Calculated properties

According to r²SCAN, Nb on Si's site in diamond cubic Si (Fd-3m) has a r_min(Nb–Si), charge state q = +1 of 2.46 Å, a niobium displacement from the lattice site in the +1 charge state of 0.89 Å, a r_min(Nb–Si), charge state q = 0 of 2.47 Å, a niobium displacement from the lattice site in the 0 charge state of 0.71 Å, a r_min(Nb–Si), charge state q = -1 of 2.47 Å and a niobium displacement from the lattice site in the -1 charge state of 0.13 Å.